{"formula": "VNi₂Si₃", "sg": "P4̄m2", "xc": "DFT (r2SCAN)", "V/N [Å^3/atom]": 13}